First-principles data

We ran HSE06 hybrid DFT on NaW2O2Br6 [Imm2] and found that its magnitude of the largest W magnetic moment within atomic spheres is 0.62 μ_B.
We ran r2SCAN+rVV10 on Na2AgICl6 [P1] and found that its energy spacing of the two uppermost valence bands is 0.70 eV.
When CeIr3Si2 [P6/mmm] is calculated with r2SCAN meta-GGA, the avg. Bader vol. (Ce) is 18.9 Å3, the avg. Bader vol. (Ir) is 20.3 Å3 and the avg. Bader vol. (Si) is 9.8 Å3.
We ran r2SCAN+rVV10 on CsY2InSe4 [P-6m2] and found that its DOS effective mass m_d* of the conduction band is 2.4 m_e, its effective density of states in the conduction band at 300 K is 9.4e+19 cm⁻³, its energy offset of the second conduction band from the first is 0.23 eV, its effective mass of holes is 0.75 m_e, its m_h* (DOS) is 1.1 m_e and its effective density of states for holes at T = 300 K is 2.7e+19 cm⁻³.
We ran r2SCAN+rVV10 on Hg3ZnSe4 [I-42m] and found that its Hg 5d PDOS at E_F (states/eV/Hg atom) is 0.001, its Zn 3d PDOS at E_F (states/eV/Zn atom) is 0.00 and its Se 4p PDOS at E_F (states/eV/Se atom) is 0.004.
When full-Heusler LiRhGa2 is calculated with r2SCAN meta-GGA, the avg. Bader vol. (Li) is 3.1 Å3, the avg. Bader vol. (Rh) is 20.6 Å3 and the avg. Bader vol. (Ga) is 15.3 Å3.
We ran r2SCAN+U on BaFe2(P2O7)F2 [Pmmn] and found that its mean local plus induced spin moment per Fe atom is 4 μ_B.
When KVO2(SeO4)·H2O [P21/c] is calculated with r2SCAN meta-GGA, the K_0 is 38 GPa.
We ran r2SCAN+rVV10 shifted to the HSE06 gap on C14H10CdN6S2 [P-1] and found that its theoretical absorption onset relative to the band gap is 0.07 eV, its photon energy at which the direct absorption coefficient reaches 10 μm⁻¹ is 2.89 eV, its direct optical absorption coefficient α at λ = 589 nm is 0.00 per μm and its ideal PCE at 0.5 μm absorber thickness (direct transitions only) is 5.9 %.
We ran r2SCAN meta-GGA on Y(SeO3)F [P-1] and found that its avg. Bader charge (Y) is 2.36 e, its avg. Bader charge (Se) is 2.11 e, its avg. Bader charge (O) is -1.22 e and its avg. Bader charge (F) is -0.82 e.
We ran r2SCAN+rVV10 on SrCdCl4 [I41/a] and found that its distance to the convex hull is 22 meV per atom, its energy of cohesion is 3.58 eV per atom and its ρ is 3.55 g/cm3.
We ran r2SCAN meta-GGA on BaAu2As2 [P21/m] and found that its Ba-site V_zz is -1.23 ×10²¹ V/m², its Ba-site field-gradient asymmetry parameter is 0.12, its abs(C_Q) for Ba is 7.03 MHz and its maximum barium nuclear quadrupole resonance (NQR) frequency is 3.52 MHz.
When Rb3TiF7 [P4/mbm] is calculated with r2SCAN meta-GGA, the theoretical band gap E_g is 3.68 eV.
We ran r2SCAN meta-GGA on Zr2NbSn [P4/mmm] and found that its volume per atom is 20.9 Å³/atom.
When Zr3RuRh2 [P4/mmm] is calculated with r2SCAN meta-GGA, the wavelength of the dip in R(λ) is 520 nm and the reflectivity at the dip wavelength is 39 %.
When ScTi5 [P-62m] is calculated with r2SCAN meta-GGA, the C11 is 152 GPa, the C12 is 62.9 GPa, the C13 is 49.3 GPa, the C33 is 157 GPa and the C44 is 49.6 GPa.
When Ag(XeF2)2(PF6) [I4/mcm] is calculated with r2SCAN+rVV10, the abs(C_Q) for Xe is 650 MHz and the maximum xenon nuclear quadrupole resonance (NQR) frequency is 325 MHz.
When C8H4F6N4Zn [P64] is calculated with r2SCAN+rVV10, the electron effective mass in the ab plane is 10 m_e and the effective mass of electrons along the crystallographic c axis is 28 m_e.
When SrAl2Po4 [Cccm] is calculated with r2SCAN+rVV10, the distance to the convex hull is 0.0 meV per atom, the energy of cohesion is 3.46 eV per atom, the ρ is 6.50 g/cm3 and the spin-orbit-corrected formation energy per atom is -0.603 eV per atom.
When Sr5SnSe6 [C2/m] is calculated with r2SCAN+rVV10, the Sn-site V_zz is 0.024 ×10²¹ V/m² and the Sn-site field-gradient asymmetry parameter is 0.86.
We ran r2SCAN meta-GGA on Zr5Mn4Ni [P4/mmm] and found that its NN Zr–Ni separation is 2.77 angstrom and its NN Zr–Mn separation is 2.92 angstrom.
When β-Cd3TeO6 is calculated with r2SCAN meta-GGA, the number of electrons in occupied 2p states per O atom is 5.2 and the occupied O 2p band centre relative to the VBM is -2.42 eV.
We ran r2SCAN meta-GGA on Hf2Fe3Ir [R-3m] and found that its E_f is -0.47 eV per atom.
We ran r2SCAN meta-GGA on HfAg2Zn [Fm-3m] and found that its modulus of rigidity is 24.6 GPa, its elastic modulus is 69.3 GPa, its Poisson ratio (ν) is 0.41, its ρ is 11 g/cm3, its bulk modulus (K) is 127 GPa and its Ranganathan–Ostoja-Starzewski anisotropy index is 17.
When BaRhAl11 [C2/m] is calculated with r2SCAN meta-GGA, the number of electrons in occupied 5p states per Ba atom is 5.9, the mean energy of the filled barium 5p states measured from the Fermi level is -13.39 eV, the number of electrons in occupied 4d states per Rh atom is 8.5, the mean energy of the filled rhodium 4d states measured from the Fermi level is -3.34 eV, the number of electrons in occupied 3p states per Al atom is 2.2 and the mean energy of the filled aluminum 3p states measured from the Fermi level is -4.08 eV.
When AgZnAlF6 [P-31c] is calculated with HSE06 hybrid DFT, the theoretical band gap E_g is 4.65 eV.
We ran r2SCAN+rVV10 on NiSnTe4 [P2/m] and found that its ε_2 at 3 eV excluding the intraband (Drude) term is 9.1 and its ε_2 at 5 eV excluding the intraband (Drude) term is 7.7.
We ran r2SCAN meta-GGA on NiAl2S4 [P4122] and found that its K_0 is 101 GPa.
We ran r2SCAN meta-GGA on Ca4Ag3Au [P4/mmm] and found that its avg. Bader vol. (Ca) is 14.8 Å3, its avg. Bader vol. (Ag) is 34.4 Å3 and its avg. Bader vol. (Au) is 34.8 Å3.
When La2AuGe [P21/m] is calculated with r2SCAN meta-GGA, the C11 is 92.5 GPa, the C12 is 42.4 GPa, the C13 is 58.5 GPa, the C22 is 95.1 GPa, the C23 is 54.5 GPa and the C33 is 85.2 GPa.
We ran r2SCAN meta-GGA on La2Ni9Ge [Cmmm] and found that its La-site V_zz is 7.06 ×10²¹ V/m², its La-site field-gradient asymmetry parameter is 0.28, its abs(C_Q) for La is 35.2 MHz, its maximum lanthanum nuclear quadrupole resonance (NQR) frequency is 7.48 MHz, its Ge-site V_zz is -2.46 ×10²¹ V/m² and its Ge-site field-gradient asymmetry parameter is 0.82.
When LaGdO2I2 [P4mm] is calculated with r2SCAN+rVV10, the distance to the convex hull is 13 meV per atom, the energy of cohesion is 5.89 eV per atom, the ρ is 6.39 g/cm3 and the spin-orbit-corrected formation energy per atom is -3.027 eV per atom.